Calculated properties

r²SCAN with semicore states run on amorphous InGaZnO₄ cooled from the melt at 270 K/ps, In atom (bonded to 5 O at 2.05 to 2.20 Å), pristine structure from quench run 4 (remark: such values missed their lab check, which had only other elements; a learned potential made the glass) finished: ¹¹⁵In nuclear quadrupole coupling constant (C_Q) = 303 MHz
r²SCAN+rVV10 run on clean tungsten (110) surface, reaction Zr(NMe2)4 → Zr(NMe2)3* + NMe2* (Zr(NMe2)4 = tetrakis(dimethylamido)zirconium) at a full inhibitor layer of bis(dimethylamino)dimethylsilane (bound by SiMe2(NMe2)2 → SiC4H12N* + C2H6N*; 1.3 per nm²), 1.48 nm² of surface per supercell (remark: not checked against measurements; the inhibitors move aside, over an unknown barrier) finished: transition-state energy relative to the separated reactants = 0.99 eV, reaction barrier from the adsorbed state = 1.78 eV, ΔETS = ETS(with inhibitor) − ETS(without inhibitor), best site on each surface = 4.70 eV
rev-vdW-DF2//r²SCAN+rVV10 run on clean ruthenium (0001) surface, MoCl5 adsorbed on a full inhibitor layer of 3-hexyne (bound by hexyne → C6H9* + ½ H2; 3.2 per nm²), 1.57 nm² of surface per supercell (remark: not checked against measurements; the adsorbed precursor is ionized, so this holds only at about one per cell) finished: molecular adsorption energy (negative if bound) = -1.28 eV
r2SCAN run on amorphous multicomponent oxide with In, Ga and Zn cations in a mole ratio of 10:1:1, In atom (bonded to 5 O; 3.56 Å from the defect) at an O vacancy holding one H (charge +1; as H on metal; the missing O was bonded to 2 In and 1 Ga; nearest metals Ga at 2.0 Å, In at 2.4 Å, In at 2.7 Å, In at 3.1 Å and In at 3.3 Å) (remark: such values missed their lab check, which had only other elements; a learned potential made the glass; the sign means little, as η is near 1) finished: ¹¹⁵In nuclear quadrupole coupling constant (C_Q) = -148 MHz, asymmetry ηQ of the quadrupole coupling tensor = 0.96
HSE06 ΔSCF on r²SCAN+rVV10 geometries run on adsorbate-free Si(100) with buckled Si-Si dimers in a p(2×2) arrangement, I atom (bonded to Si) of intact adsorbed SiH2I2, surface coverage 0.85 nm⁻² (remark: not checked against measurements; at best metastable, as a reacted form is lower) finished: I 3d5/2 BE shift (reference: I attached to Si in SiH₂I₂ vapor) = -1.01 eV
r²SCAN+rVV10//rev-vdW-DF2 run on decomposition CH₃O* → CH₃* + O* over Si-terminated PtSi(011), indexed with b < a < c (remark: the same calculation in rev-vdW-DF2 missed its lab check) finished: Ea from the adsorbed reactant = 2.30 eV
LC-ωPBE-D3(BJ)/SMD//B3LYP-D4 run on solution-phase reaction Br₂ + Ga(OH)₂(SbH₂)(H₂O) → SbH₂Br + GaBr(OH)₂(H₂O) (solvent: water), un-ionized molecules at 1 M in pure water, without explicit solvation (remark: checked against only a few measurements) finished: change in Gibbs energy on reaction at 25 °C = -262.5 kJ mol⁻¹
LAK on r²SCAN geometries run on amorphous In-Ga-Zn oxide (In:Ga:Zn = 2:2:1), O atom (bonded to 3 In and 1 Zn; 3.20 Å from the defect) at interstitial H (charge -1; as H on metal; nearest metals Zn at 1.6 Å, In at 2.0 Å, In at 3.3 Å, Ga at 3.4 Å and In at 3.6 Å) (remark: such values missed their lab check; a learned potential made the glass; usually not the lowest form at this charge; includes a lasting rearrangement of the glass) finished: ¹⁷O QCC (C_Q) = -1.68 MHz
r²SCAN+rVV10 run on wurtzite GaN with Ca on 8.33% of the cation sites and Ti on 8.33% of the cation sites, stress-free, one quasi-random Ga40Ca4Ti4N48 cell finished: mean Born effective charge of N, ⊥ c = -2.72 e, mean BEC of N along c = -2.88 e
r²SCAN+rVV10//rev-vdW-DF2 run on elementary step SiF₃* → SiF₂* + F* on the Ru/Si-terminated (110) surface of RuSi in the CsCl structure type (remark: not checked against measurements) finished: reaction energy at infinite separation of the adsorbed species = 0.76 eV
RPBE//rev-vdW-DF2 run on iridium (111) substrate carrying an adsorbed layer of atomic zinc, slab area 1.03 × 10⁻¹⁴ cm² per cell (remark: not checked against measurements) finished: coverage-averaged adsorption energy at 1.0/nm², per adsorbate, negative when stable = -1.26 eV, coverage-averaged adsorption energy at 15.5/nm², per adsorbate, negative when stable = -1.45 eV, coverage-averaged adsorption energy at 18.4/nm², per adsorbate, negative when stable = -1.14 eV
PBEsol ΔSCF on r²SCAN geometries run on ordered Hf₀.₅Zr₀.₅O₂ (Pc, no. 7), complex of Ga replacing Hf and N replacing O, polar orthorhombic phase, Hf and Zr in alternate (001) planes, charge -2, on the O site with 2 Hf at 2.12 to 2.24 Å and 2 Zr at 2.15 to 2.26 Å, atom: N with 1 Ga at 1.95 Å, 2 Zr at 2.14 to 2.22 Å and 1 Hf at 2.19 Å, part of the defect (remark: such values missed their lab check) finished: ΔEB(N 1s) relative to N_O (q = -1) = 0.06 eV
ωB97M-V//r²SCAN+rVV10 run on a-SiO₂ (4.1 OH/nm²), reaction benzotriazole → C6H4N3* + H* (by N-H scission, opening one of the surface's Si-O bonds), 1.45 nm² of surface per supercell (remark: r2SCAN+rVV10 missed its lab check on barriers; one patch of a glass that a learned potential made; the slab has a lower form) finished: reaction barrier from the adsorbed state = 2.00 eV, transition-state energy relative to the separated reactants = 0.57 eV
r2SCAN run on CsCl-type NiAl(110) with 7.5 C atoms per nm², deposited at random and annealed, mean of 2 samples, 93 Å² surface cell (remark: not checked against measurements) finished: k∥-conserving fraction of electron reflection = 0.21, proportion of electrons scattered into another band on reflection = 0.14
r2SCAN run on F_O in amorphous In-Ga-Zn-O (In:Ga:Zn = 3:1:1), on O site, pre-defect bond distances to Ga/In/In = 1.83/2.07/2.20 Å, EC − EF = 0, w.r.t. ½F₂ and ½O₂ (remark: a learned potential made the glass; not checked against measurements; one site in one model; includes a lasting rearrangement of the glass) finished: defect formation energy E^f[X^q] for q = -1 = 1.70 eV
ωB97X-D3(BJ) run on gaseous HONO⁺, doublet, cation of: nitrous acid finished: net charge on the OH group from Hirshfeld population analysis = 0.40 e, Hirshfeld charge on N = 0.37 e, Hirshfeld partial atomic charge on the oxygen without a bonded hydrogen neighbour = 0.23 e, Hirshfeld spin population on the OH group = 0.18, Hirshfeld spin population on the N atom = 0.38, Hirshfeld spin population on the O atom not bonded to H = 0.44